formula; space group; system; method; remark; result
Co2Mo; -; (001)-oriented film, thickness ≈ 8 Å, indexed as {0001} in the underlying hexagonal cell, Ni substituted for the outermost Co; DFT (PBEsol); -; "DOS near EF (about ±0.2 eV) 1.199 states/eV per atom; spin polarization P close to the Fermi level -5.16 %; maximum spin magnetic moment on a single atom 0.304 μ_B"
Co3Ir4Ru; P4/mmm, No. 123; -; r²SCAN-L; doubtful: it includes the strain energy of another functional's geometry; formation energy 0.04 eV/atom
Zn2AgY3; P4/mmm, No. 123; (110) surface, t_film = 10.0 Å; WC; -; DOS near EF (about ±0.2 eV) 1.035 states/eV per atom
Ru2B3; P63/mmc; O substituting for B (6-fold site), 1 in 24; DFT (PBEsol); -; DOS near EF (about ±0.4 eV) 0.370 states/eV per atom
MoSn2O6; P42/mnm; (001) surface, 14.6 Å film; DFT (r2SCAN); -; E_surf 0.61 J/m²
CuAl2Se3I; Cm; (010) surface, 3.9 Å film; rev-vdW-DF2; doubtful: it includes the strain energy of another functional's geometry; E_surf 0.44 J/m²
α-MoNiO4; -; Ru replacing Ni (site 1 of 2), substituted fraction x = 1/4; hybrid DFT (HSE06); -; "unit-cell edge length a 9.589 Å; unit cell dimension b 8.774 Å; c 7.705 Å; mean dopant-site bond length (CN = 6) 2.048 Å; change in average atomic volume 0.300 %"
Pt5Se7Te3; P1, No. 1; -; mBEEF; -; DOS near EF (about ±0.4 eV) 0.273 states/eV per atom
Ni2CoFe; Pm, No. 6; -; MACE-MPA-0 (machine-learned potential); doubtful: it relaxed to a cell whose proportions differ from the given one's by over 8%; K0 186 GPa
Ba4Hf2ZrTiS12; I4mm; -; DFT (r2SCAN); -; formation energy -2.07 eV/atom
Sr3HfGe2O9; P-3m1; Ga substituting for Ge, 1 in 6; DFT (r2SCAN); -; "computed largest gap near EF 3.500 eV; computed energy separation between the highest filled and lowest empty states 0.000 eV"
Al2Rh3Fe; P4/mmm, No. 123; -; DFT (PBEsol); without LO-TO splitting; highest optical phonon frequency at Γ 385 cm^-1
BaAsF; Cmcm; (110) surface, 8.5 Å film; DFT (r2SCAN); doubtful; WF 2.02 eV
Pt2CaGeSi; P4/nmm, No. 129; (100) surface, t_film = 12.7 Å; PET-OMAD-S (machine-learned potential); -; E_surf 0.91 J/m²
Ti2Ag2Sc2Se7S; Cm, No. 8; -; hybrid DFT (HSE06); doubtful: it includes the strain energy of another functional's geometry; mixing energy relative to ScAgTiS4 and ScAgTiSe4 in the Imma structure 4.688 meV/atom
ZrS2I2; C2/m, No. 12; freestanding sheet, layer count 2; TASK; -; ionization potential (IP) 6.36 eV